Simulation summary

| Formula | Case | Functional | Remark | Total electron impact ionisation cross-section at 50 eV [Å²] | Total electron impact ionisation cross-section at 70 eV [Å²] | Total electron impact ionisation cross-section at 100 eV [Å²] | Total electron impact ionisation cross-section at 200 eV [Å²] | Total electron impact ionisation cross-section at 500 eV [Å²] | Total electron impact ionisation cross-section at 1000 eV [Å²] |
|---|---|---|---|---|---|---|---|---|---|
| gaseous Ti(NMe2)3 | name: tris(dimethylamido)titanium | binary-encounter-Bethe (BEB) theory on Hartree-Fock orbitals with an ωB97M-V threshold | not checked against measurements; Hartree-Fock's electronic state may differ from DFT's | 25.5 | 27.1 | 26.6 | 21.3 | 12.6 | 7.64 |
| gaseous ReO(NMe2) | name: (dimethylamido)oxorhenium | binary-encounter-Bethe (BEB) theory on Hartree-Fock orbitals with an ωB97M-V threshold | not checked against measurements; Hartree-Fock's electronic state may differ from DFT's | 12.7 | 13.6 | 13.5 | 11.0 | 6.57 | 4.02 |
| gaseous Zr(OEt)2 | name: diethoxozirconium | binary-encounter-Bethe (BEB) theory on Hartree-Fock orbitals with an ωB97M-V threshold | not checked against measurements; Hartree-Fock's electronic state may differ from DFT's; a ground state's spin is unsure; spin-contaminated | 18.1 | 19.1 | 18.6 | 14.9 | 8.80 | 5.36 |
| gaseous AlMe(NH3) | name: ammine(methyl)aluminium | binary-encounter-Bethe (BEB) theory on Hartree-Fock orbitals with an ωB97M-V threshold | not checked against measurements | 10.7 | 10.6 | 9.78 | 7.28 | 4.09 | 2.44 |
| gaseous SbEt2 | name: diethylantimony | binary-encounter-Bethe (BEB) theory on Hartree-Fock orbitals with an ωB97M-V threshold | not checked against measurements | 15.7 | 16.1 | 15.3 | 11.6 | 6.62 | 3.96 |
| gaseous TaCl2Br2 | name: dibromodichlorotantalum | binary-encounter-Bethe (BEB) theory on Hartree-Fock orbitals with an ωB97M-V threshold | not checked against measurements; Hartree-Fock's electronic state may differ from DFT's | 16.7 | 17.3 | 16.5 | 12.7 | 7.28 | 4.37 |
| gaseous Ru(C4H6) | name: (butadiene)ruthenium | binary-encounter-Bethe (BEB) theory on Hartree-Fock orbitals with an ωB97M-V threshold | not checked against measurements; Hartree-Fock's electronic state may differ from DFT's | 16.9 | 17.5 | 16.9 | 13.4 | 7.84 | 4.75 |
| gaseous Ta(NtBu)(NMe2)2 | name: (tert-butylimido)bis(dimethylamido)tantalum | binary-encounter-Bethe (BEB) theory on Hartree-Fock orbitals with an ωB97M-V threshold | not checked against measurements; Hartree-Fock's electronic state may differ from DFT's | 31.1 | 33.0 | 32.2 | 25.6 | 15.0 | 9.10 |